DFT results

Within transition-state theory on rev-vdW-DF2//r2SCAN+rVV10, the reaction [C6H5O]* + HfCl4 → Cl* + [C6H5O]HfCl3 at a full inhibitor layer of phenol (bound by phenol → C6H5O* + H*; 1.7 per nm²), less one molecule per cell, on amorphous Si3N4 with 4.3 NH2 and 4.3 NH per nm² (1.16 nm² cell, gas at 10 Pa) (remark: not checked against measurements; an unconfirmed saddle; its edge-sharing tetrahedra may be unusually reactive; one patch of a glass that a learned potential made; the slab has a lower form; with estimated vibrations) is found to have a log10 of the net rate per site in s⁻¹, ignoring competing reactions (150 °C) of -13.3, a log10 of the net rate per site in s⁻¹, ignoring competing reactions (250 °C) of -8.2 and a log10 of the net rate per site in s⁻¹, ignoring competing reactions (350 °C) of -5.4. Within transition-state theory on rev-vdW-DF2//r2SCAN+rVV10, the reaction Si-H* + MoCl5 → Si-Cl* + MoHCl4 on NH₂- and H-passivated Si(100)-(2×1) with one of each on every dimer and the NH₂ groups lined up on a single side of the row (A = 1.18 nm², P = 10 Pa) (remark: this method missed its lab check on sticking probabilities; includes a rearrangement of the surface; the adsorbed molecule has a nearly broken bond; with estimated vibrations) is found to have a log10 of the net rate per site in s⁻¹, ignoring competing reactions (150 °C) of -0.5, a log10 of the net rate per site in s⁻¹, ignoring competing reactions (250 °C) of 1.8, a log10 of the net rate per site in s⁻¹, ignoring competing reactions (350 °C) of 2.1 and a log10 of the net rate per site in s⁻¹, ignoring competing reactions (450 °C) of 1.5. The reaction [C12H28NSi]* + MoCl5 → Cl* + [C12H28NSi]MoCl4* at a full inhibitor layer of (dimethylamino)dimethyl(octyl)silane (bound by SiMe2(nOct)(NMe2) → SiC12H28N* + ½ H2; 2.6 per nm²) on clean Mo(110) (A = 1.54 nm², P = 10 Pa) was studied in transition-state theory on r2SCAN+rVV10 (remark: not checked against measurements; each molecule is taken to wait as the bound ion; from a constrained structure, not a true saddle; the adsorbed precursor is ionized, so this holds only at about one per cell; the product can fall back, so it assumes a further step that takes 1 s; the top may be a constrained point on the way into the layer; with estimated vibrations), where its log10 of the net rate per site in s⁻¹, ignoring competing reactions (250 °C) equals -4.6, its log10 of the net rate per site in s⁻¹, ignoring competing reactions (400 °C) equals -3.8 and its log10 of the net rate per site in s⁻¹, ignoring competing reactions (550 °C) equals -3.4. Within transition-state theory on ωB97M-V//r2SCAN+rVV10, the reaction MoH(C5H5)2* + H2 → MoH2(C5H5)2* + H* (with that H on an atom that held the fragment, and then MoC10H12 leaves to the gas) on amorphous Ta2O5 with 4.7 OH per nm², carrying the product of O-H* + MoCp2H2 → O-MoH(C5H5)2* + H2 (1.27 nm² cell, gas at 10 Pa) (remark: not checked against measurements; a lower path may exist; an upper limit; one patch of a glass that a learned potential made; the precursor's own reaction is doubtful; the slab has a lower form) is found to have a log10 of the net rate per site in s⁻¹, ignoring competing reactions (150 °C) of -9.1, a log10 of the net rate per site in s⁻¹, ignoring competing reactions (250 °C) of -6.7, a log10 of the net rate per site in s⁻¹, ignoring competing reactions (350 °C) of -5.0 and a log10 of the net rate per site in s⁻¹, ignoring competing reactions (450 °C) of -3.8. The reaction AlMe2(OiPr) → AlC4H10O* + CH3* (AlMe2(OiPr) = isopropoxodimethylaluminium) at a full inhibitor layer of butanethiol (bound by BuSH → C4H9S* + ½ H2; 6.1 per nm²), less one molecule per cell, on clean W(110) (A = 1.48 nm², P = 10 Pa) was studied in transition-state theory on optB88-vdW//r2SCAN+rVV10 (remark: not checked against measurements; from a constrained structure, not a true saddle; the inhibitors move aside, over an unknown barrier; the product can fall back, so it assumes a further step that takes 1 s; the reference layer relaxed to a lower form; the top may be a constrained point on the way into the layer; with estimated vibrations), where its log10 of the net rate per site in s⁻¹, ignoring competing reactions (150 °C) equals -13.1, its log10 of the net rate per site in s⁻¹, ignoring competing reactions (250 °C) equals -13.7 and its log10 of the net rate per site in s⁻¹, ignoring competing reactions (350 °C) equals -14.0. Within transition-state theory on HSE06-D3(BJ)//r2SCAN+rVV10, the reaction Ru(acac)(CO)2* + H2 → RuH(CO)2* + Hacac on hydroxylated monoclinic ZrO2(-111), with 4.5 bridging OH per nm², carrying the product of Ru(acac)2(CO)2 → Ru(acac)(CO)2* + acac* (1.33 nm² cell, gas at 10 Pa) (remark: not checked against measurements; a higher saddle may lie on the way; the precursor's own reaction is doubtful) is found to have a log10 of the net rate per site in s⁻¹, ignoring competing reactions (150 °C) of -11.5, a log10 of the net rate per site in s⁻¹, ignoring competing reactions (250 °C) of -8.8, a log10 of the net rate per site in s⁻¹, ignoring competing reactions (350 °C) of -7.0 and a log10 of the net rate per site in s⁻¹, ignoring competing reactions (450 °C) of -5.7. The reaction O-H* + Hf(NO3)4 → O-Hf(NO3)3* + HNO3 at a full inhibitor layer of (dimethylamino)trimethylsilane (bound by SiMe3(NMe2) + H* → SiC3H9* + C2H7N; 2.5 per nm²) on amorphous HfO2 with 6.7 OH per nm² (1.19 nm² cell, gas at 10 Pa) was studied in transition-state theory on rev-vdW-DF2//r2SCAN+rVV10 (remark: not checked against measurements; from a constrained structure, not a true saddle; one patch of a glass that a learned potential made; with estimated vibrations), where its log10 of the net rate per site in s⁻¹, ignoring competing reactions (150 °C) equals -13.1, its log10 of the net rate per site in s⁻¹, ignoring competing reactions (250 °C) equals -11.3 and its log10 of the net rate per site in s⁻¹, ignoring competing reactions (350 °C) equals -10.1. The reaction O-H* + MoCl5 → O-MoCl4* + HCl at a full inhibitor layer of benzoic acid (bound by PhCOOH + OH* → C7H5O2* + H2O; 4.5 per nm²), less one molecule per cell, on amorphous Al₂O₃ with 7.2×10¹⁴ OH/cm² (A = 1.11 nm², P = 10 Pa) was studied in transition-state theory on HSE06-D3(BJ)//r2SCAN+rVV10 (remark: not checked against measurements; an unconfirmed saddle; one patch of a glass that a learned potential made; other bonds change too; the slab has a lower form; with estimated vibrations), where its log10 of the net rate per site in s⁻¹, ignoring competing reactions (250 °C) equals -0.4, its log10 of the net rate per site in s⁻¹, ignoring competing reactions (400 °C) equals -0.6 and its log10 of the net rate per site in s⁻¹, ignoring competing reactions (550 °C) equals -0.7. The reaction Ru(tmm)(CO)3 → C7H5O3Ru* + H* (by C-H scission; Ru(tmm)(CO)3 = tricarbonyl(trimethylenemethane)ruthenium) at a full inhibitor layer of 1,3-diisopropylimidazol-2-ylidene (bound by IiPr → C9H15N2* + ½ H2; 1.9 per nm²), less one molecule per cell, on clean Ru(0001) (A = 1.57 nm², P = 10 Pa) was studied in transition-state theory on optB88-vdW//r2SCAN+rVV10 (remark: not checked against measurements; other bonds change too; with estimated vibrations), where its log10 of the net rate per site in s⁻¹, ignoring competing reactions (150 °C) equals 4.2, its log10 of the net rate per site in s⁻¹, ignoring competing reactions (250 °C) equals 4.2 and its log10 of the net rate per site in s⁻¹, ignoring competing reactions (350 °C) equals 4.1. The reaction N-H* + Hf(OtBu)4 → N-Hf(OtBu)3* + tBuOH (Hf(OtBu)4 = tetrakis(tert-butoxo)hafnium) on TiN(111), with a full layer of NH in the places of the next N (1.47 nm² cell, gas at 10 Pa) was studied in transition-state theory on r2SCAN+rVV10 (remark: this method missed its lab check on sticking probabilities; the saddle covers only part of the step), where its log10 of the net rate per site in s⁻¹, ignoring competing reactions (150 °C) equals -3.7, its log10 of the net rate per site in s⁻¹, ignoring competing reactions (250 °C) equals -4.2, its log10 of the net rate per site in s⁻¹, ignoring competing reactions (350 °C) equals -4.4 and its log10 of the net rate per site in s⁻¹, ignoring competing reactions (450 °C) equals -4.6. Within transition-state theory on ωB97M-V//r2SCAN+rVV10, the reaction O-H* + MoO2Cl2 → O-MoO2Cl* + HCl at a full inhibitor layer of ethanol (bound by EtOH + OH* → C2H5O* + H2O; 3.4 per nm²), less one molecule per cell, on amorphous MoO₃ with 4.1 OH/nm² (model of the native oxide on Mo) (A = 1.46 nm², P = 10 Pa) (remark: not checked against measurements; a structure isn't fully relaxed; from a constrained structure, not a true saddle; one patch of a glass that a learned potential made; with estimated vibrations) is found to have a log10 of the net rate per site in s⁻¹, ignoring competing reactions (250 °C) of -3.0, a log10 of the net rate per site in s⁻¹, ignoring competing reactions (400 °C) of -2.6 and a log10 of the net rate per site in s⁻¹, ignoring competing reactions (550 °C) of -2.3. Within transition-state theory on optB88-vdW//r2SCAN+rVV10, the reaction Si-H* + Ru(PhEt)(Et-chd) → Si-Ru(PhEt)(Et-chd·H)* (Ru(PhEt)(Et-chd) = (1-ethyl-1,4-cyclohexadiene)(ethylbenzene)ruthenium) on α-cristobalite SiO2(101) with 4.9 Si-H per nm² (1.63 nm² cell, gas at 10 Pa) (remark: r2SCAN+rVV10 missed its lab check on sticking probabilities; a lower path may exist; the product can fall back, so it assumes a further step that takes 1 s; with estimated vibrations) is found to have a log10 of the net rate per site in s⁻¹, ignoring competing reactions (150 °C) of -9.5, a log10 of the net rate per site in s⁻¹, ignoring competing reactions (250 °C) of -8.1, a log10 of the net rate per site in s⁻¹, ignoring competing reactions (350 °C) of -8.8 and a log10 of the net rate per site in s⁻¹, ignoring competing reactions (450 °C) of -9.4. Within transition-state theory on r2SCAN+rVV10, the reaction Ru(EtCp)2 → Ru(EtCp)* + EtCp* (Ru(EtCp)2 = bis(ethylcyclopentadienyl)ruthenium) at a full inhibitor layer of aniline (bound by aniline + OH* → C6H6N* + H2O; 4.9 per nm²) on OH-terminated wurtzite ZnO(0001) with a bridging hydroxyl density of 5.6 nm⁻² (A = 1.44 nm², P = 10 Pa) (remark: not checked against measurements; from a constrained structure, not a true saddle; the final products' energy is unknown; the polar slab has an unscreened field; with estimated vibrations) is found to have a log10 of the net rate per site in s⁻¹, ignoring competing reactions (150 °C) of -106.4, a log10 of the net rate per site in s⁻¹, ignoring competing reactions (250 °C) of -86.2 and a log10 of the net rate per site in s⁻¹, ignoring competing reactions (350 °C) of -72.5. Within transition-state theory on optB88-vdW//r2SCAN+rVV10, the reaction Ru(EtCp)2 → Ru(EtCp)* + EtCp* (Ru(EtCp)2 = bis(ethylcyclopentadienyl)ruthenium) at a full inhibitor layer of (dimethylamino)trimethylsilane (bound by SiMe3(NMe2) → SiC5H14N* + ½ H2; 2.0 per nm²), less one molecule per cell, on clean Rh(111) (A = 0.99 nm², P = 10 Pa) (remark: not checked against measurements; crowded by its periodic images; from a constrained structure, not a true saddle; its electronic state is in doubt; r2SCAN+rVV10's magnetism here may be an artefact; with estimated vibrations) is found to have a log10 of the net rate per site in s⁻¹, ignoring competing reactions (150 °C) of -1.8, a log10 of the net rate per site in s⁻¹, ignoring competing reactions (250 °C) of -1.7 and a log10 of the net rate per site in s⁻¹, ignoring competing reactions (350 °C) of -1.8. Within transition-state theory on r2SCAN+rVV10, the reaction O-[C3H9Si]* + MoCl5 → O-MoCl4* + [C3H9Si]Cl at a full inhibitor layer of (dimethylamino)trimethylsilane (bound by SiMe3(NMe2) + H* → SiC3H9* + C2H7N; 2.3 per nm²), less one molecule per cell, on hydroxylated rutile SnO2(110), with 4.7 terminal OH and 4.7 bridging OH per nm² (1.29 nm² cell, gas at 10 Pa) (remark: not checked against measurements; a higher saddle may lie on the way; an unconfirmed saddle; sensitive to the slab's thickness; with estimated vibrations) is found to have a log10 of the net rate per site in s⁻¹, ignoring competing reactions (250 °C) of -23.9, a log10 of the net rate per site in s⁻¹, ignoring competing reactions (400 °C) of -18.4 and a log10 of the net rate per site in s⁻¹, ignoring competing reactions (550 °C) of -15.1. The reaction Ge-H* + SnCl4 → Ge-SnCl3* + HCl on Ge(100)-(2×1) with H-Ge-Ge-H surface dimers (one H per dimer atom) (A = 1.28 nm², P = 10 Pa) was studied in transition-state theory on optB88-vdW//r2SCAN+rVV10 (remark: r2SCAN+rVV10 missed its lab check on sticking probabilities; an approximate top, which may be no true saddle), where its log10 of the net rate per site in s⁻¹, ignoring competing reactions (150 °C) equals -4.7, its log10 of the net rate per site in s⁻¹, ignoring competing reactions (250 °C) equals -3.6, its log10 of the net rate per site in s⁻¹, ignoring competing reactions (350 °C) equals -2.9 and its log10 of the net rate per site in s⁻¹, ignoring competing reactions (450 °C) equals -2.3. Within transition-state theory on rev-vdW-DF2//r2SCAN+rVV10, the reaction Ru(CO)3(tmm·H)* + H2 → RuH(CO)3(tmm·H)* + H* (with that H on an atom that held the fragment) on disordered RuO2 layer on Ru(0001), with 3.8 OH per nm² (a model of ruthenium's native oxide), carrying the product of O-H* + Ru(tmm)(CO)3 → O-Ru(CO)3(tmm·H)* (A = 1.57 nm², P = 10 Pa) (remark: not checked against measurements; its electronic state is in doubt; one patch of a glass that a learned potential made; the product can fall back, so it assumes a further step that takes 1 s; the reference surface relaxed to a lower form; with estimated vibrations) is found to have a log10 of the net rate per site in s⁻¹, ignoring competing reactions (150 °C) of -17.8, a log10 of the net rate per site in s⁻¹, ignoring competing reactions (250 °C) of -16.5, a log10 of the net rate per site in s⁻¹, ignoring competing reactions (350 °C) of -15.6 and a log10 of the net rate per site in s⁻¹, ignoring competing reactions (450 °C) of -15.0. Within transition-state theory on r2SCAN+rVV10, the reaction HfCp2Me2 → Hf(C5H5)2Me* + Me* (HfCp2Me2 = bis(cyclopentadienyl)dimethylhafnium) at a full inhibitor layer of butanethiol (bound by BuSH → C4H9S* + ½ H2; 6.1 per nm²), less one molecule per cell, on clean Cu(111) (A = 1.48 nm², P = 10 Pa) (remark: not checked against measurements; from a constrained structure, not a true saddle; the final products' energy is unknown; with estimated vibrations) is found to have a log10 of the net rate per site in s⁻¹, ignoring competing reactions (150 °C) of -40.5, a log10 of the net rate per site in s⁻¹, ignoring competing reactions (250 °C) of -33.1 and a log10 of the net rate per site in s⁻¹, ignoring competing reactions (350 °C) of -28.1. Within transition-state theory on optB88-vdW//r2SCAN+rVV10, the reaction Ru(tmm)(CO)3 → Ru(tmm)(CO)2* + CO* (Ru(tmm)(CO)3 = tricarbonyl(trimethylenemethane)ruthenium) at a full inhibitor layer of butanal (bound by butanal → C4H7O* + ½ H2; 6.1 per nm²), less one molecule per cell, on clean Co(0001) (A = 1.47 nm², P = 10 Pa) (remark: not checked against measurements; a spectator ligand has slipped on or left its metal; from a constrained structure, not a true saddle; the inhibitors move aside, over an unknown barrier; the product can fall back, so it assumes a further step that takes 1 s; the reference layer relaxed to a lower form; the top may be a constrained point on the way into the layer; with estimated vibrations) is found to have a log10 of the net rate per site in s⁻¹, ignoring competing reactions (150 °C) of -28.6, a log10 of the net rate per site in s⁻¹, ignoring competing reactions (250 °C) of -23.5 and a log10 of the net rate per site in s⁻¹, ignoring competing reactions (350 °C) of -20.0. The reaction HfCl4 → HfCl3* + Cl* at a full inhibitor layer of butanethiol (bound by BuSH → C4H9S* + H*; 3.6 per nm²) on pristine Si–Co–Si trilayer-terminated CoSi₂(111) (A = 1.10 nm², P = 10 Pa) was studied in transition-state theory on r2SCAN+rVV10 (remark: not checked against measurements; an unconfirmed saddle; the product can fall back, so it assumes a further step that takes 1 s; with estimated vibrations), where its log10 of the net rate per site in s⁻¹, ignoring competing reactions (150 °C) equals -15.8, its log10 of the net rate per site in s⁻¹, ignoring competing reactions (250 °C) equals -15.3 and its log10 of the net rate per site in s⁻¹, ignoring competing reactions (350 °C) equals -14.9. The reaction Si-H* + MoF6 → Si-F* + MoHF5 on H-passivated 4H-SiC(0001) with one H atom per top-layer Si (A = 0.98 nm², P = 10 Pa) was studied in transition-state theory on r2SCAN+rVV10 (remark: this method missed its lab check on sticking probabilities; an electron probably moves on adsorption; on the hexagonally stacked one of this polytype's two terraces), where its log10 of the net rate per site in s⁻¹, ignoring competing reactions (150 °C) equals -13.3, its log10 of the net rate per site in s⁻¹, ignoring competing reactions (250 °C) equals -10.8, its log10 of the net rate per site in s⁻¹, ignoring competing reactions (350 °C) equals -9.0 and its log10 of the net rate per site in s⁻¹, ignoring competing reactions (450 °C) equals -7.7. Within transition-state theory on optB88-vdW//r2SCAN+rVV10, the reaction MoO(OH)(acac)2* + H2 → (MoO(OH)(acac)2·H2)* (with its H-H bond parted) on AlN(0001), with NH2 on three in four of the top Al atoms and NH3 on the rest, carrying the product of N-H* + MoO2(acac)2 → N-MoO(OH)(acac)2* (A = 1.00 nm², P = 10 Pa) (remark: not checked against measurements; its electronic state is in doubt; the path was followed in a higher electronic state; the polar slab has an unscreened field; the precursor's own reaction is doubtful; the product can fall back, so it assumes a further step that takes 1 s; the reference surface relaxed to a lower form; with estimated vibrations) is found to have a log10 of the net rate per site in s⁻¹, ignoring competing reactions (150 °C) of -15.0, a log10 of the net rate per site in s⁻¹, ignoring competing reactions (250 °C) of -13.3, a log10 of the net rate per site in s⁻¹, ignoring competing reactions (350 °C) of -12.8 and a log10 of the net rate per site in s⁻¹, ignoring competing reactions (450 °C) of -12.4. Within transition-state theory on optB88-vdW//r2SCAN+rVV10, the reaction Hf(NMe2)4 → C8H23HfN4* + H* (by C-H scission; Hf(NMe2)4 = tetrakis(dimethylamido)hafnium) at a full inhibitor layer of acetic acid (bound by AcOH → C2H3O2* + ½ H2; 7.2 per nm²) on clean Pt(111) (A = 1.67 nm², P = 10 Pa) (remark: not checked against measurements; a product has no bond to the surface, and might desorb; an inhibitor lifts off the surface, over an unknown barrier; an unconfirmed saddle; assumes that the H is carried off; includes a rearrangement of the surface; the inhibitors move aside, over an unknown barrier; with estimated vibrations) is found to have a log10 of the net rate per site in s⁻¹, ignoring competing reactions (150 °C) of -6.0, a log10 of the net rate per site in s⁻¹, ignoring competing reactions (250 °C) of -6.1 and a log10 of the net rate per site in s⁻¹, ignoring competing reactions (350 °C) of -6.0. Within transition-state theory on rev-vdW-DF2//r2SCAN+rVV10, the reaction Ru(C5H5)* + H2 → RuH(C5H5)* + H* (with that H on an atom that held the fragment) on amorphous WO3 with 4.1 OH per nm² (a model of tungsten's native oxide), carrying the product of O-H* + RuCp2 → O-Ru(C5H5)* + CpH (A = 1.46 nm², P = 10 Pa) (remark: not checked against measurements; one patch of a glass that a learned potential made; the path was followed in a higher electronic state; the precursor's own reaction is doubtful; the product can fall back, so it assumes a further step that takes 1 s) is found to have a log10 of the net rate per site in s⁻¹, ignoring competing reactions (150 °C) of -21.6, a log10 of the net rate per site in s⁻¹, ignoring competing reactions (250 °C) of -19.5, a log10 of the net rate per site in s⁻¹, ignoring competing reactions (350 °C) of -18.0 and a log10 of the net rate per site in s⁻¹, ignoring competing reactions (450 °C) of -17.0.